| Formula | Space group | System | Theory | Work function [eV] |
|---|---|---|---|---|
| Ni3PdFe2Mn2(110) slab | P4/mmm | 9.3 Å thick film | PBEsol | 4.58 |